Computed values

formula, symmetry, case, functional, remark, result
B2 LaIn, -, "(110) surface, LaIn termination above LaIn", r²SCAN, -, work function 2.97 eV
Zn2Ti3O8, P4332, Nb on Ti's site, r2SCAN with HSE06 band edges, further charges may be stable, "ZPL energy for hole capture by the 0 charge state 4.04 eV; lattice reorganization energy λ (h⁺ capture, initial q = 0) 0.76 eV; average phonon energy for hole capture in charge state 0 79 meV; Huang–Rhys factor (lower bound) for hole capture in the 0 charge state 9.6; classical activation barrier to radiationless hole capture at a centre of charge 0 3.52 eV; luminescence band maximum for radiative capture of a hole by the defect with charge 0 3.27 eV"